crystal & system & theory & remark & Gibbs adsorption energy within the harmonic approximation at 200 °C and 10 Pa [eV] & Gibbs adsorption energy within the harmonic approximation at 300 °C and 10 Pa [eV] & Gibbs adsorption energy within the harmonic approximation at 400 °C and 10 Pa [eV] \\
\hline
CH$_4$ adsorbed on the Al-terminated (110) surface of γ-TiAl & - & r²SCAN+rVV10//rev-vdW-DF2 & the same calculation in rev-vdW-DF2 missed its lab check on binding energies; the slab's lower magnetic state isn't used & 0.68 & 0.83 & 0.98 \\
Si-terminated TaSi$_2$(10-12) slab with adsorbed cyclo[CH(SiH$_3$)CHCHCHCH] & - & rev-vdW-DF2 & this method missed its lab check on binding energies; an adsorbed state has a lower form, perhaps behind a barrier; some starts fell apart, so it may be short-lived & 0.28 & 0.57 & 0.86 \\
adsorbed WF$_5$ on Si-terminated tetragonal WSi$_2$(112) & - & optB88-vdW//rev-vdW-DF2 & the same calculation in rev-vdW-DF2 missed its lab check on binding energies; some starts fell apart, so it may be short-lived & -1.02 & -0.72 & -0.43 \\
CH$_3$C(CH$_2$)CH$_3$ adsorbed on the Al/Rh termination of RhAl(110) & - & r²SCAN+rVV10//rev-vdW-DF2 & the same calculation in rev-vdW-DF2 missed its lab check on binding energies & 0.21 & 0.47 & 0.73 \\
Mo(N(CH3)2)4 adsorbed on Mo(110) & - & optB88-vdW//rev-vdW-DF2 & the same calculation in rev-vdW-DF2 missed its lab check on binding energies; some starts fell apart, so it may be short-lived & -2.24 & -1.87 & -1.51 \\
Al(acac)(CH3)2 adsorbed on Al-terminated θ-CuAl2(001) & acac: acetylacetonate & rev-vdW-DF2 & this method missed its lab check on binding energies & -0.36 & -0.02 & 0.31 \\
surface-bound CO$_2$ on silicon-terminated Mo$_3$Si(110) & - & optB88-vdW//rev-vdW-DF2 & the same calculation in rev-vdW-DF2 missed its lab check on binding energies & 0.74 & 1.00 & 1.24 \\
HCN on the Si/Ti-terminated C54 TiSi$_2$(131) surface (a < b < c setting) & - & r²SCAN+rVV10//rev-vdW-DF2 & the same calculation in rev-vdW-DF2 missed its lab check on binding energies; the surface itself rearranges & -0.93 & -0.67 & -0.41 \\
Si$_3$H$_8$–MoSi$_2$(110) adsorption system (tetragonal substrate, molybdenum/silicon surface termination) & - & r²SCAN+rVV10//rev-vdW-DF2 & the same calculation in rev-vdW-DF2 missed its lab check on binding energies; an adsorbate has partly split & -2.00 & -1.69 & -1.38 \\
SiHCl$_3$ on the (111) surface of copper & - & optB88-vdW//rev-vdW-DF2 & the same calculation in rev-vdW-DF2 missed its lab check on binding energies & 0.70 & 0.93 & 1.16 \\
Ni(CH2CHCH2)Cp adsorbed on Ni/Si-terminated NiSi(111) & - & optB88-vdW//rev-vdW-DF2 & the same calculation in rev-vdW-DF2 missed its lab check on binding energies & -0.60 & -0.31 & -0.02 \\
surface-bound CH$_2$NH on silicon-terminated NiSi$_2$(111) & - & optB88-vdW//rev-vdW-DF2 & the same calculation in rev-vdW-DF2 missed its lab check on binding energies & -0.13 & 0.13 & 0.39 \\
AlH3 adsorbed on Al/Ir-terminated IrAl(110) & - & r²SCAN+rVV10//rev-vdW-DF2 & the same calculation in rev-vdW-DF2 missed its lab check on binding energies; a bond is so stretched that an adsorbate may be little more than its pieces & -3.11 & -2.88 & -2.65 \\
N(CH$_3$)$_3$ on the (0001) surface of cobalt & - & optB88-vdW//rev-vdW-DF2 & the same calculation in rev-vdW-DF2 missed its lab check on binding energies & 0.18 & 0.43 & 0.68 \\
cyclo[CH$_2$CH$_2$CH$_2$CH$_2$CHCH]* on Ir(111) & - & optB88-vdW//rev-vdW-DF2 & the same calculation in rev-vdW-DF2 missed its lab check on binding energies & 0.01 & 0.29 & 0.57 \\
Br adatom on Al-terminated Al$_3$Ti(110) & - & optB88-vdW//rev-vdW-DF2 & the same calculation in rev-vdW-DF2 missed its lab check on binding energies & -2.26 & -2.06 & -1.86 \\